Computed values

HSE06+D3 run on (CH3NH3)2CdI4 in Cmce, no. 64 finished: volume per atom = 16.9 Å³ per atom
DFT (r2SCAN) run on KV3O7 in Pmmn, no. 59 finished: volume per atom = 14.5 Å³ per atom
r2SCAN+rVV10 run on Y2Ir2Sn in C2/c, no. 15 finished: volume per atom = 21.3 Å³ per atom
DFT (r2SCAN) run on ThPtAg in Cmcm, no. 63 finished: volume per atom = 22.8 Å³ per atom